Simulation summary

CaPdO3(130) surface [Cmcm]
functional: r²SCAN
ionization potential (IP): 4.5 eV